First-principles data

A Ga atom (neighbours O at 1.81, 1.87, 1.99 and 2.02 Å; nearest metal Ga at 3.05 Å; 1.84 Å from the defect) at an O vacancy (charge +1; the missing O was bonded to 3 Ga; nearest metals Ga at 1.8 Å, Ga at 1.8 Å, Ga at 2.6 Å, Ga at 3.5 Å and Ga at 3.5 Å) in gallium zinc oxide (amorphous, 2 Ga per 1 Zn) was studied in r2SCAN (remark: a learned potential made the glass; this form is never the stable one in HSE06), where its s-like net spin within the atom's PAW radius equals 0.013 electrons, its α minus β p-electron population in the atom's PAW sphere equals 0.019 electrons and its l = 2 spin population in the atom's PAW augmentation sphere equals 0.006 electrons.
an Al atom occupying an Ni site in amorphous Ni$_{55}$W$_{45}$ (mean over sites) was studied in PBEsol on r²SCAN geometries (remark: the same calculation in r2SCAN missed its lab check; a learned potential made the glass; only 1 site gave a value; sites were chosen for an easy hop of the host's atom), where its activation energy of the vacancy hop relative to that of Ni itself (difference in barriers minus vacancy binding) equals -0.38 eV.
One H2O molecule in SiN:H (amorphous, H content 20 at.%, model Si$_{44}$N$_{62}$H$_{26}$) (at one cell's lowest site, centred 2.13 Å from the nearest atom of the undisturbed glass, closest contact H to N 1.90 Å) was studied in r²SCAN+rVV10 (remark: not checked against measurements; the glass is a bond-switching model; for the intact gas, which may also react with the glass), where its gas insertion energy E$_{ins}$ (w.r.t. the free gas, negative for binding) equals -0.90 eV and its E$_{sol}$(with ZPE) − E$_{sol}$(without ZPE) equals 0.09 eV.
Within r²SCAN+rVV10, an isolated Co adatom on Ru(0001) with 25% Sn in the top layer (remark: not checked against measurements; the slab's magnetism may be an artefact; the added element's arrangement is assumed) is found to have a hopping diffusion barrier E$_{hop}$ along the lowest-barrier direction of 0.729 eV.
Within HSE06 on r²SCAN geometries, an O atom (bonded to 3 In and 1 Ga at 1.85 to 2.36 Å) in amorphous In-Ga-Zn oxide (In:Ga:Zn = 2:1:1) (defect-free, quenched sample 3) (remark: such values missed their lab check; a learned potential made the glass) is found to have a nuclear quadrupole coupling constant C_Q of ¹⁷O of -2.60 MHz.
Within transition-state theory on r²SCAN+rVV10, the reaction O-H* + Ru(EtCp)2 → O-Ru(EtCp)* + EtCpH (Ru(EtCp)2 = bis(ethylcyclopentadienyl)ruthenium) at a full inhibitor layer of 1,3-dimethylimidazol-2-ylidene (bound by IMe + H* → C5H9N2*; 0.7 per nm²) on amorphous SiO$_{2}$ with 4.1 OH/nm² (1.45 nm² cell, gas at 10 Pa) (remark: not checked against measurements; one patch of a glass that a learned potential made; the product can fall back, so it assumes a further step that takes 1 s; the slab has a lower form; with estimated vibrations) is found to have a log10 of the net rate per site in s⁻¹ at 150 °C, for this reaction in the absence of competing ones of -18.5, a log10 of the net rate per site in s⁻¹ at 250 °C, for this reaction in the absence of competing ones of -17.4 and a log10 of the net rate per site in s⁻¹ at 350 °C, for this reaction in the absence of competing ones of -14.5.
Within r²SCAN+rVV10, tetragonal Hf$_{0.5}$Zr$_{0.5}$O$_{2}$:Ce (P42/nmc, Ce at 6.25% of cations) (clamped to the polar phase's (001) plane at -3% biaxial strain, in its own lowest orientation, one quasi-random Hf15Zr15Ce2O64 cell) is found to have a mean Born effective charge on Ce atoms of 5.40 e, a mean Born effective charge on Hf atoms of 5.35 e, a mean Born effective charge on Zr atoms of 5.44 e and a mean Born effective charge on O atoms of -2.70 e.
gaseous TeF5 (name: tellurium pentafluoride) was studied in ωB97M-V without VV10//ωB97X-D3(BJ), where its permanent dipole moment (PDM) equals 1.64 D.